Calculated properties

PET-OMat-S (machine-learned potential) predicts that Ge$_4$Ir (space group No. 152) (-4.5% isotropic strain within the (0001) plane) has an E$_{strain}$ of 54.05 meV per atom and a mean biaxial stress (tension positive) of -11.17 GPa.
MACE-MPA-0 (machine-learned potential) gives CdAl4As2P2S (space group Pm) (-0.75% biaxial strain in the (001) plane) an E$_{strain}$ of 1.248 meV per atom and a mean biaxial stress (tension positive) of -1.186 GPa.
DFT (PBEsol) predicts that MoO$_6$W (space group No. 99) (-1% isotropic strain within the (001) plane) has an E$_{strain}$ of 3.908 meV per atom and a mean biaxial stress (tension positive) of -4.211 GPa.
r2SCAN meta-GGA gives TaNb3As2P2 (space group Cm) (+1.5% biaxial strain in the (001) plane) an E$_{strain}$ of 6.598 meV per atom and a mean biaxial stress (tension positive) of 4.440 GPa.
BEEF-vdW predicts that CoCu$_4$Nb (space group No. 216) (+1.5% isotropic strain within the (001) plane) has an E$_{strain}$ of 4.621 meV per atom and a mean biaxial stress (tension positive) of 3.911 GPa.
PET-OMAD-S (machine-learned potential) predicts that ZrAl3-type InPd$_3$ (-0.5% isotropic strain within the (110) plane) has an E$_{strain}$ of 0.519 meV per atom and a mean biaxial stress (tension positive) of -1.055 GPa.
PET-OMat-S (machine-learned potential) gives Al$_2$CuNi$_2$Pt (space group No. 38) (uniaxial [001] strain of -0.8%) an E$_{strain}$ of 0.313 meV per atom and a tension-positive uniaxial stress of -0.925 GPa.
SevenNet-0 (machine-learned potential) gives barium chromate(V) (Ba$_3$Cr$_2$O$_8$) (space group No. 166) (+0.75% isotropic strain within the (10$\bar{1}$0) plane) an E$_{strain}$ of 0.425 meV per atom and a mean biaxial stress (tension positive) of 0.567 GPa.
EAM (force field) predicts that FeCo3Pt (space group P21/m) (-0.75% biaxial strain in the (001) plane) has an E$_{strain}$ of 0.560 meV per atom and a mean biaxial stress (tension positive) of -1.081 GPa.
r2SCAN meta-GGA gives Be2Zn2STe3 (space group R3m) (+3.38% shear strain between [11-20] and [0001]) an E$_{strain}$ of 2.512 meV per atom and a shear stress σ$_s$ of 1.023 GPa.
EAM (force field) predicts that AgAlCuPt (space group No. 47) (-1.6% isotropic strain within the (001) plane) (remark: doubtful: it relaxed to a cell whose proportions differ from the given one's by over 8%) has an E$_{strain}$ of 3.652 meV per atom and a mean biaxial stress (tension positive) of -2.549 GPa.
DFT-LDA predicts that Pt2Al3 (space group P-3m1) (-2.4% uniaxial strain along [0001]) (remark: doubtful) has an E$_{strain}$ of 8.226 meV per atom.
PET-OMAD-S (machine-learned potential) gives SrN6 (space group P21/m) (+1% uniaxial strain along [100]) an E$_{strain}$ of 0.298 meV per atom and a tension-positive uniaxial stress of 0.665 GPa.
PET-OMAD-S (machine-learned potential) predicts that Bi2GeO5 (space group Cmc21) (+2% biaxial strain in the (100) plane, other dimensions held) has an E$_{strain}$ of 4.867 meV per atom and a mean biaxial stress (tension positive) of 2.458 GPa.
SCAN predicts that Ge$_3$Si (space group No. 156) (+3% biaxial strain in (0001), no Poisson relaxation) has an E$_{strain}$ of 23.68 meV per atom and a mean biaxial stress (tension positive) of 5.325 GPa.
mBEEF gives GeMg$_2$Se$_4$ (space group No. 227) (+1.5% biaxial strain in (001), no Poisson relaxation) an E$_{strain}$ of 5.530 meV per atom and a mean biaxial stress (tension positive) of 1.920 GPa.
rigid-ion Morse (force field) gives BaO$_9$Sr$_2$Ti$_3$ (space group No. 123) (+3% biaxial strain in (100), no Poisson relaxation) an E$_{strain}$ of 23.05 meV per atom and a mean biaxial stress (tension positive) of 9.196 GPa.
DFT-LDA predicts that Rb2Pt3S4 (space group Fmmm) (-3% biaxial strain in the (001) plane, other dimensions held) has an E$_{strain}$ of 16.61 meV per atom and a mean biaxial stress (tension positive) of -4.014 GPa.
PET-MAD-S 1.6 (machine-learned potential) gives Al$_2$As$_5$Ga$_3$ (space group No. 119) (uniaxial [100] strain of +1.5%) an E$_{strain}$ of 1.485 meV per atom and a tension-positive uniaxial stress of 1.458 GPa.
DFT (PBEsol) predicts that Ag$_5$Pd$_4$ (space group No. 71) (+3% isotropic strain within the (100) plane) (remark: doubtful) has an E$_{strain}$ of 20.59 meV per atom.
PET-MAD-S 1.6 (machine-learned potential) predicts that As$_3$Fe$_2$Pt$_2$SbZr$_4$ (space group No. 5) (-1.5% isotropic strain within the (100) plane) has an E$_{strain}$ of 6.231 meV per atom and a mean biaxial stress (tension positive) of -3.596 GPa.
r2SCAN+D4 predicts that Sb$_2$Se$_2$Te (space group No. 160) ([11$\bar{2}$0], [1$\bar{1}$00] shear strain component = +2.25%) has an E$_{strain}$ of 1.427 meV per atom and a shear stress σ$_s$ of 0.698 GPa.
r2SCAN meta-GGA gives titanium orthosilicate (TiSiO$_4$) (space group No. 88) (+4.5% [110] uniaxial strain, lateral dimensions fixed) an E$_{strain}$ of 23.57 meV per atom and a tension-positive uniaxial stress of 18.78 GPa.
r2SCAN meta-GGA predicts that AlGaZn$_8$ (space group No. 12) (-1% isotropic strain within the (001) plane) (remark: doubtful) has an E$_{strain}$ of 1.386 meV per atom.